{"compound": "ethanethiol adsorbed on clean Pd(111)", "system": "intact molecule, surface coverage 0.95 nm^-2", "method": "rev-vdW-DF2", "shortest adsorbate–surface S–Pd distance [Å]": 2.29}